Computed values

HSE06//r2SCAN+rVV10 run on bare 2×2-reconstructed Si(111) containing adatoms and rest atoms, following fluorine adsorption to 3.9 × 10¹⁴ cm⁻², periodic surface cell, 1.53 nm² in area (remark: r2SCAN+rVV10 missed its lab check on level shifts) finished: highest occupied level of the slab's upper half (relative to vacuum) = -6.11 eV, lowest unoccupied level of the slab's upper half (relative to vacuum) = -4.75 eV
r2SCAN+rVV10 run on 4H-SiC(112̄0), clean before adsorbing 7.5 Br nm⁻², periodic surface cell, 1.07 nm² in area (remark: this method missed its lab check on level shifts) finished: highest occupied level of the slab's upper half (relative to vacuum) = -6.38 eV, lowest unoccupied level of the slab's upper half (relative to vacuum) = -4.92 eV
r2SCAN+rVV10 run on dimer-reconstructed Ge(100)-(2×1) surface with each dimer atom capped by one Cl, periodic surface cell, 1.28 nm² in area finished: highest occupied level of the slab's upper half (relative to vacuum) = -6.40 eV, lowest unoccupied level of the slab's upper half (relative to vacuum) = -5.08 eV
r2SCAN+rVV10 run on bare m-ZrO₂(001) + 5.6 HF(ads)/nm² in a rearranged geometry, periodic surface cell, 1.07 nm² in area (remark: a rebuilt layer, which a real surface needn't reach) finished: highest occupied level of the slab's upper half (relative to vacuum) = -7.51 eV, lowest unoccupied level of the slab's upper half (relative to vacuum) = -2.85 eV
r2SCAN+rVV10 run on initially pristine α-Al₂O₃(11̄02) after substitution of 2 F for each of 4.1 O atoms per nm², periodic surface cell, 1.22 nm² in area (remark: a rebuilt layer, which a real surface needn't reach) finished: highest occupied level of the slab's upper half (relative to vacuum) = -8.32 eV, lowest unoccupied level of the slab's upper half (relative to vacuum) = -2.83 eV
HSE06//r2SCAN+rVV10 run on diamond(100)-(2×1), with one H on each dimer atom, after replacing 11.9 H per nm² by F, 1.01 nm² cell (remark: r2SCAN+rVV10 missed its lab check on level shifts) finished: highest occupied level of the slab's upper half (relative to vacuum) = -8.25 eV
HSE06//r2SCAN+rVV10 run on initially bare rutile GeO2(110), after replacing 5.6 O per nm² by 2 F each, 1.07 nm² cell (remark: sensitive to the slab's thickness) finished: highest occupied level of the slab's upper half (relative to vacuum) = -10.74 eV, lowest unoccupied level of the slab's upper half (relative to vacuum) = -6.22 eV
r2SCAN+rVV10 run on a rearranged form of amorphous SiO2 with free OH, after adsorbing 5.5 HCl per nm², 1.45 nm² cell (remark: a rebuilt layer, which a real surface needn't reach; one patch of a glass that a learned potential made) finished: highest occupied level of the slab's upper half (relative to vacuum) = -8.10 eV, lowest unoccupied level of the slab's upper half (relative to vacuum) = -2.57 eV